First-principles data

We ran HSE06 ΔSCF on r2SCAN+rVV10 geometries on a C atom (in C6H17N3Zr; bonded to 3 H and N; one of 5 alike) of the adsorbed product of the step O-Zr(NMe2)3* + O → O-Zr(NMe2)2(NMeCH2)* + OH (earlier: Zr(NMe2)4 binds at O-H and loses NMe2 as HNMe2) on α-cristobalite SiO2(101) surface with 4.9 single silanol groups per nm² (adsorbed at an areal density of 0.61/nm²) (remark: its lab check passed, but had no case like this; the product may have lower forms) and found that its C 1s core-level binding energy (CLBE, from the surface's pre-adsorption vacuum level, aligned to one measured peak) is 290.73 eV.